DFT results

- the reaction Si2H6* → SiH3SiH2* + H* on Ni/Si-terminated NiSi(111) precovered with 2.6 PF3 per nm², 1.16 nm² cell: RPBE//rev-vdW-DF2 (remark: the layer rearranges into a higher form than its reference, and a lower one may exist; any barrier to entering the layer is left out) energy of the transition state relative to the gas-phase reactant 1.19 eV
- amorphous In-Ga oxide (In:Ga = 2:1), Ga atom (bonded to 5 O; 2.93 Å from the defect) at interstitial H (charge +1; as a hydroxyl; nearest metals In at 2.4 Å, In at 2.4 Å, In at 2.7 Å, Ga at 2.7 Å and Ga at 2.9 Å): DFT (r2SCAN) (remark: not checked against measurements; a learned potential made the glass; without the cell's charged background, about 0.2 eV higher per unit of positive charge; with the core hole its sign may differ) initial-state Ga 1s binding-energy shift (relative to its element's mean in the defect-free film) 0.04 eV, initial-state Ga 1s binding-energy shift (relative to the same atom without the defect) 0.11 eV
- tetragonal (P42/nmc) HfO2 with Ho on 18.8% of the cation sites and compensating vacancies on 4.69% of the O sites, stress-free, one quasi-random Hf26Ho6O61 cell: HSE06 on r²SCAN+rVV10 geometries (remark: not checked against measurements; the tetragonal cell is distorted, and is tetragonal only on average; nearer to cubic than to tetragonal; 4f levels left out) calculated band gap (counting any defect levels) 5.86 eV
- Ge(100)(2×1) with two H atoms per dimer (one on each Ge), etch step (*Ge)2(*GeH)Ge• + CH2F2(g) → (*Ge)2(*GeH)GeF + CH2F(g) (the dangling bond taking F from CH2F2), 1.28 nm² cell: transition-state theory on r²SCAN+rVV10 (remark: this method missed its lab check on barriers; semilocal DFT tends to lower or remove radicals' barriers) log10 of the rate of crossing the barrier in s⁻¹ (from the gas at 1 Torr, per free site, 25 °C) -13.6, log10 of the rate of crossing the barrier in s⁻¹ (from the gas at 1 Torr, per free site, 250 °C) -6.4, log10 of the rate of crossing the barrier in s⁻¹ (from the gas at 1 Torr, per free site, 600 °C) -2.3, log10 of the rate constant of crossing the barrier in s⁻¹ (from the adsorbed state, 25 °C) -6.6, log10 of the rate constant of crossing the barrier in s⁻¹ (from the adsorbed state, 250 °C) 1.8
- amorphous Si4O5N2 with one added La atom, charge 0, mean over cells' lowest sites: HSE06 on r²SCAN geometries (remark: not checked against measurements; a learned potential made the glass; charge or spin leaves the guest in some cells) solution energy (against a free La atom) -5.12 eV
- Cu on the Mo site at the coincidence interface between tetragonal MoSi2(110) and N-terminated TiN(111), one solute atom per 0.71 nm², matched at 4:9 surface cells, rotated by 0.1°, TiN strained by 0.9% and 0.6%: RPBE (remark: not checked against measurements; an idealized interface, with no sites tried inside the TiN; the solute relaxes over 1 Å off that site) segregation energy from a substitutional site in bulk MoSi2 (negative if bound) (most stable site) -2.43 eV
- elementary step CHCHCHC* + * → CCHCHC* + H* on Ir(100): rev-vdW-DF2 (remark: this method missed its lab check) activation barrier from the adsorbed reactant 0.56 eV
- Si3N4, recoiling N atom, β-Si3N4 structure, on a threefold axis, bonded to 3 Si, 182-atom cell at 0 K, kicked about 3° off the line of one of its bonds, towards that neighbour, 3° from pointing at a bonded neighbour, 87° from the c axis, on a line that passes 0.1 Å from the Si atom 1.7 Å ahead: r²SCAN molecular dynamics farthest excursion of the struck atom (after a recoil of 11.9 eV) 0.66 Å, farthest excursion of the struck atom (after a recoil of 14.3 eV) 0.78 Å, farthest excursion of the struck atom (after a recoil of 17.2 eV) 0.92 Å, farthest excursion of the struck atom (after a recoil of 20.6 eV) 1.09 Å, farthest excursion of the struck atom (after a recoil of 24.8 eV) 1.31 Å, farthest excursion of the struck atom (after a recoil of 29.7 eV) 1.67 Å
- Al on N's site in a stack of amorphous ZrO2 between TiN(001) electrodes with 5.2 more O per nm², 1.8 Å from the electrode's outer plane at interface 1, at a site bonded to 5 Ti, 8.6×10¹³ per cm²: DFT (r2SCAN) (remark: one site in one model; the defect moves or rebonds away from this site; includes another atom's leaving its site; includes a wider rearrangement of the stack; only its sign was checked against measurements) shift of the electron barrier (positive if the effective work function rises) -0.82 eV
- wurtzite AlN (P6_3mc, hexagonal), substitutional molybdenum impurity at the aluminum site, charge +1, spin 1, about C3v symmetry, nucleus: Al with 4 N at 1.86 to 1.92 Å, 3.0 Å from the atom with the most spin, mean of 3 alike: PBEsol on HSE06 geometries (remark: the isotropic part lacks core polarization) isotropic ²⁷Al hyperfine coupling a 18.3 MHz, axial ²⁷Al hyperfine coupling b (A∥ = a + 2b) 1.05 MHz
- diamond cubic Si, substitutional tellurium dopant next to a substitutional antimony dopant, charge 0, spin 1/2, about C3v symmetry, nucleus: Si with 4 Si at 2.34 to 2.36 Å, 5.75 Å from the atom with the most spin, mean of 3 alike: hybrid DFT (HSE06) (remark: the cell is far too small for this state) net spin on the atom (in its Voronoi cell) 0.005 electrons, net s spin on the atom (in its PAW sphere) 0.002 electrons, net p spin on the atom (in its PAW sphere) 0.001 electrons
- reaction Co(acac)* → Co(CH3C(O)CC(CH3)O)* + H* on Co/Si-terminated CoSi2(110), acac: acetylacetonate: harmonic transition-state theory on RPBE//rev-vdW-DF2 (remark: the surface itself rearranges; DFT didn't follow the whole path) log10 of the forward rate constant in s⁻¹ (200 °C) 8.0, log10 of the forward rate constant in s⁻¹ (300 °C) 8.9, log10 of the forward rate constant in s⁻¹ (400 °C) 9.6, log10 of the backward rate constant in s⁻¹ (300 °C, per site at unit coverages) 6.2